{"formula": "Co₈NbMg₃", "sg": "P3m1", "case": "point defect Nb_Co⁰ (site 4 of 4), 36-atom supercell", "xc": "r2SCAN+rVV10", "density of states N(E) averaged over approximately EF ± 0.4 eV [states/eV per atom]": 0.789, "degree of spin polarisation around EF [%]": -48.32, "total spin magnetic moment of the cell [μB]": 34.2, "largest single-site spin moment (m_max) [μB]": 1.836}
{"formula": "BiY₆Se₅", "sg": "C2/m", "case": "(010)-oriented surface, 6.1 Å thick layer", "xc": "PET-OMat-S (machine-learned potential)", "E_surf [J m⁻²]": 0.77}
{"formula": "Hf₅N₄", "sg": "I4/m", "xc": "BLYP", "density of states N(E) averaged over approximately EF ± 0.2 eV [states/eV per atom]": 0.434}
{"formula": "ReZnPbSrO₆", "sg": "I4̄", "xc": "r2SCAN", "atomic volume [Å3/atom]": 12.6}